Calculated properties

formula; space group; system; functional; remark; result
one Fe atom on defect-free freestanding single-layer 1T-PtS₂; -; -; HSE06+rVV10 on r²SCAN+rVV10 geometries; the same calculation in r2SCAN+rVV10 missed its lab check; "Eb at the lowest-energy site, relative to the free atom (positive = bound) 2.50 eV; ETS (through-sheet penetration, free atom = 0) -0.55 eV"
Al adatom on free-standing 1H-MoS₂ monolayer with a MoS_3 vacancy cut from the upper face, one Mo removed with three of its S neighbours; -; -; HSE06+rVV10 on r²SCAN+rVV10 geometries; the same calculation in r2SCAN+rVV10 missed its lab check; "Eb at the lowest-energy site, relative to the free atom (positive = bound) 4.82 eV; energy at the global minimum site vs. adatom on the pristine sheet -3.14 eV"
one Pd atom on free-standing graphene with a hexavacancy (one ring removed); -; -; RPBE on r²SCAN+rVV10 geometries; the same calculation in r2SCAN+rVV10 missed its lab check; "Eb at the lowest-energy site, relative to the free atom (positive = bound) 5.96 eV; energy at the global minimum site vs. adatom on the pristine sheet -5.30 eV"
one Y atom on defect-free freestanding single-layer 1T-PtS₂; -; -; RPBE on r²SCAN+rVV10 geometries; the same calculation in r2SCAN+rVV10 missed its lab check; "Eb at the lowest-energy site, relative to the free atom (positive = bound) 5.38 eV; ETS (through-sheet penetration, free atom = 0) -2.72 eV"
one K atom on defect-free freestanding single-layer 1T-HfSe₂; -; -; r²SCAN+rVV10; this method missed its lab check; "Eb at the lowest-energy site, relative to the free atom (positive = bound) 2.67 eV; most favourable site energy per K atom relative to bulk K -1.74 eV"
lone Zr atom on a substrate-free h-BN monolayer with a four-atom hole left by taking out one N and its three nearest neighbours; -; -; rev-vdW-DF2 on r²SCAN+rVV10 geometries; the same calculation in r2SCAN+rVV10 missed its lab check; "Eb at the lowest-energy site, relative to the free atom (positive = bound) 13.41 eV; energy at the global minimum site vs. adatom on the pristine sheet -12.33 eV"
one Mn atom on free-standing pristine monolayer 1T-HfSe2; -; -; HSE06+rVV10 on r²SCAN+rVV10 geometries; "the same calculation in r2SCAN+rVV10 missed its lab check; may not be converged"; "Eb at the lowest-energy site, relative to the free atom (positive = bound) 1.67 eV; ETS (through-sheet penetration, free atom = 0) 0.64 eV"
Al; No. 225; W_Al-N_i pair, 108-site supercell, 4.29 Å apart, sharing 1 host neighbour, N beside 4 Al; PBEsol on rescaled r²SCAN geometries; "not checked against measurements; takes r2SCAN's k-mesh correction, which is too large for this functional; the interaction reaches far, so further shells and periodic images may matter; may not be converged with the k-mesh"; Eb (positive if bound) 0.152 eV
one Pd atom on free-standing monolayer 1H-MoSe2 with two neighbouring empty Se columns; -; -; HSE06+rVV10 on r²SCAN+rVV10 geometries; the same calculation in r2SCAN+rVV10 missed its lab check; "Eb at the lowest-energy site, relative to the free atom (positive = bound) 3.65 eV; ETS (through-sheet penetration, free atom = 0) -3.42 eV; energy at the global minimum site vs. adatom on the pristine sheet -1.57 eV; energy change from an adatom on the pristine sheet to the transition state for crossing the sheet -1.35 eV"
single Mg atom on free-standing graphene with a six-atom vacancy (one ring removed) whose 6 edge atoms are each terminated by one H; -; -; HSE06+rVV10 on r²SCAN+rVV10 geometries; the same calculation in r2SCAN+rVV10 missed its lab check; "Eb at the lowest-energy site, relative to the free atom (positive = bound) 0.23 eV; ETS (through-sheet penetration, free atom = 0) 2.17 eV; energy at the global minimum site vs. adatom on the pristine sheet -0.06 eV; energy change from an adatom on the pristine sheet to the transition state for crossing the sheet 2.34 eV"
one Ni atom on free-standing monolayer 1T-HfSe2 with two Se vacancies, one in each face and as close as they can be; -; -; RPBE on r²SCAN+rVV10 geometries; "the same calculation in r2SCAN+rVV10 missed its lab check; the empty opening is metastable"; "Eb at the lowest-energy site, relative to the free atom (positive = bound) 4.61 eV; ETS (through-sheet penetration, free atom = 0) -3.53 eV; energy at the global minimum site vs. adatom on the pristine sheet -1.12 eV; energy change from an adatom on the pristine sheet to the transition state for crossing the sheet -0.04 eV"
Rh adatom on a free-standing 1T-TiS₂ monolayer containing a single top-layer S vacancy; -; -; HSE06+rVV10 on r²SCAN+rVV10 geometries; the same calculation in r2SCAN+rVV10 missed its lab check; "Eb at the lowest-energy site, relative to the free atom (positive = bound) 4.20 eV; ETS (through-sheet penetration, free atom = 0) -2.97 eV; energy at the global minimum site vs. adatom on the pristine sheet -0.17 eV; energy change from an adatom on the pristine sheet to the transition state for crossing the sheet 1.06 eV"